Compound; Space group; Case; Theory; Remark; Result
Al2GeSe; I-42d; (110)-oriented surface, 4.1 Å thick film; PET-OMAD-S+D3(BJ) (machine-learned potential); -; surface energy 0.8 J m⁻²
La2Ta2O5Se2; I4/mmm; neutral Se vacancy (VSe), 33-site supercell, all Δμ = 0 relative to the elemental phases; PBEsol; -; formation energy 3.6 eV
ordered In0.25Ga0.75P0.25As0.75; P3m1; S dopant on a P site (SP), 1-in-4 replacement; PBEsol+D3; doubtful: it includes the strain energy of another functional's geometry; substitution energy E_sub -0.1 eV
Zr3Ni4Si2Ge2; Cm; -; MACE-MPA-0 (machine-learned potential); -; "Voigt–Reuss–Hill shear modulus 96.21 GPa; VRH-averaged elastic modulus E 240.8 GPa; frequency of the highest optical mode at Γ in the computed cell 377.7 cm-1; mixing energy relative to Zr3Ni4Ge4 and Zr3Ni4Si4 in the Immm structure 3.718 meV atom⁻¹; Poisson's ratio νH in the Hill approximation 0.251; longitudinal wave speed cL in a polycrystal 6.336 km/s"